Computed values

Si (silicon) (C2/c, monoclinic)
functional: PBE
ΔEf: 0.2 eV/atom

cubic LaNiO3, j: 0.3, double counting: following, kelvin: 600
functional: PBEsol+DMFT at 600 K with J = 0.3 eV
minimum of the magnetic-ion character at the VBM and at the CBM (DMFT, 0 if gapless or if the gap is set by a wide band): 0.0 %

RbSbF6 (rubidium hexafluoroantimonate) (P6_3mc, hexagonal)
functional: PBE
ρ_calc: 2.00 g/cm3
crystal binding energy relative to isolated atoms: 3.82 eV/atom

CuCo2S3 (C2221)
functional: r2SCAN
maximum magnetic moment on an individual atom: 2.09 μ_B
saturation magnetization: 0.00 T
magnitude of the spin polarisation P at the Fermi energy: 0.0 %
energy of the lowest non-ferromagnetic order relative to the ferromagnetic state: -67 meV per magnetic atom

Mn7Ni2Sb8 (Cm, monoclinic)
functional: r2SCAN
ΔEf: -0.2 eV/atom

HoBS3 (P63/m)
functional: HSE06
remark: 4f levels left out
calculated min. direct gap: 2.91 eV

Al2HgTe4 (I-4, tetragonal)
functional: HSE06 with spin-orbit coupling
calculated band gap: 1.7 eV

F4LaMn2N (I4_1/a, tetragonal)
functional: r2SCAN+U
average volume per atom: 14 Å^3/atom

F6Li2Nb (P-31m, trigonal)
functional: PBE
maximum magnetic moment on an individual atom: 0.48 μ_B
saturation magnetization: 0.00 T
energy of the lowest non-ferromagnetic order relative to the ferromagnetic state: 0.0 meV per magnetic atom

ThFeSbN (P4/nmm)
functional: r2SCAN
average volume per atom: 20 Å^3/atom

Sm2TiN3 (P-3m1)
functional: PBE
ρ_calc: 7.89 g/cm3
signed distance to the hull of all other phases (positive above): 154 meV atom⁻¹
electronic density of states at the Fermi level N(EF): 0.28 per eV per atom

Cl6LuY (Amm2, orthorhombic)
functional: HSE06
calculated band gap: 4.8 eV

CuO4Tl2 (Cmce, orthorhombic)
functional: r2SCAN
signed distance to the hull of all other phases (positive above): 101 meV atom⁻¹
electronic density of states at the Fermi level N(EF): 0.02 per eV per atom

B6FeMn2Sm4 (R-3m, rhombohedral)
functional: r2SCAN
average volume per atom: 15 Å^3/atom

Ca2O6OsRh (P2_1/c, monoclinic)
functional: r2SCAN
ΔEf: -2.0 eV/atom

Cu3GaSr2 (P6/mmm, hexagonal)
functional: r2SCAN
average volume per atom: 23 Å^3/atom